DFT results

r2SCAN+rVV10 gives Ca2AlO3Br [P4/nmm] a formation energy from the elements of -3.14 eV/atom.
HSE06 predicts that the (001) surface of C3H12NNaO8P2 [P-1] (ending in H over O (out of HO), H (out of HO), HO and 2 H, from the bulk band edges) has an electron affinity of -0.47 eV.